SiO2 (silica) (space group C2) was studied in DFT-r2SCAN, where its magnetic moment equals 0.0 μB/atom.
Within DFT-r2SCAN, Zr6Ta2WTc7C8 (space group Pmm2) is found to have a bulk modulus of 268 GPa.
Cr5Ge (space group P4/mmm) was studied in DFT-r2SCAN, where its density equals 7.01 g/cm³, its energy above competing phases equals 88 meV/atom, its cohesive energy equals 3.47 eV/atom and its states at Fermi level equals 0.55 per eV per atom.
Within HSE06 with spin-orbit coupling, LiTl2CuSiTe4 (space group P1) is found to have a calculated band gap of 0.9 eV.
Sr15Ti6Tc4O35 (space group Immm) was studied in DFT-r2SCAN, where its shear modulus equals 89 GPa and its Young's modulus equals 224 GPa.
K3Na(SeS)(CO3) (space group P3m1) was studied in DFT-r2SCAN, where its volume equals 22 Å³/atom.
Sr5GeAs2 (space group Pnma) was studied in DFT-HSE06, where its volume equals 34 Å³/atom.
The (111) surface of Sr2Ge (space group Fm-3m) was studied in DFT-r2SCAN, where its ionization potential equals 2.5 eV.